Simulation summary

HfZrSe4 in C2/m, sheet, 1 layer
functional: PBE+D3(BJ)
EA: 5.1 eV